Calculated properties

When NiTi2(PO4)3 (space group R-3c) is calculated with r²SCAN+U (remark: has imaginary modes; without LO-TO splitting), the ω_max(Γ) is 1080 cm⁻¹.
We ran r²SCAN+U on Mg2MoO4 (space group P4122) (at a temperature of 300 K) and found that its grain-interior phonon thermal conductivity parallel to a at 100 nm grain size is 7.7 W/(m·K), its lattice thermal conductivity along the b axis within a single 100 nm grain is 7.7 W/(m·K) and its single-grain lattice thermal conductivity κl (c axis, 100 nm grain) is 7.4 W/(m·K).
When Na3AlP2 (space group Ibam) is calculated with DFT-r2SCAN, the root mean square displacement (RMSD) of Na along the crystallographic a axis at 298 K is 0.158 Å, the rms vibrational amplitude of Na in the b direction at 298 K is 0.158 Å, the root-mean-square displacement of sodium along the c axis at 298 K is 0.184 Å, the root mean square displacement (RMSD) of Al along the crystallographic a axis at 298 K is 0.103 Å, the rms vibrational amplitude of Al in the b direction at 298 K is 0.100 Å and the root-mean-square displacement of aluminum along the c axis at 298 K is 0.096 Å.
We ran r²SCAN+U on Ba3Mn2O6 (space group I4/mmm) (at a temperature of 300 K) and found that its lattice component of thermal conductivity (κl) is 3.9 W/(m·K), its isotopically pure lattice thermal conductivity is 3.9 W/(m·K), its lattice thermal conductivity at a grain size of 100 nm is 2.9 W/(m·K), its lattice thermal diffusivity (D_lat) is 1.7 mm²/s, its CV per unit volume is 2.36 MJ/(m³ K) and its Cv-weighted anharmonic phonon linewidth as % of frequency is 3.5.
We ran DFT-r2SCAN on BaHfF6 (space group Cmme) and found that its distance between the nearest hafnium and fluorine atoms is 2.03 Å and its distance between the nearest barium and fluorine atoms is 2.61 Å.
When CaRuO3 (space group Cmcm) is calculated with r²SCAN and HSE06, the high-frequency dielectric constant is 6.31, the phonon contribution to the static permittivity is 11.0, the n is 2.51, the birefringence magnitude is 0.626, the normal-incidence reflectance below the band gap is 0.185 and the electronic polarizability is 8.51 Å³ per formula unit.
We ran DFT-r2SCAN on CaTi5O11 (space group Pnma) and found that its ⟨ħω_LO⟩ is 89 meV.
We ran r²SCAN with spin–orbit coupling on hole transport in TlAsF6 (space group R-3) and found that its Seebeck coefficient S at T = 600 K and doping concentration 1e+18 cm⁻³ is 825 μV K⁻¹, its Seebeck coefficient S at T = 600 K and doping concentration 1e+19 cm⁻³ is 627 μV K⁻¹, its Seebeck coefficient S at T = 600 K and doping concentration 1e+20 cm⁻³ is 428 μV K⁻¹ and its Seebeck coefficient S at T = 600 K and doping concentration 1e+21 cm⁻³ is 229 μV K⁻¹.